{"formula": "Ba2HfTe4", "sg": "No. 139", "xc": "DFT-PBE", "elastic stiffness constant C44 [GPa]": 12.26}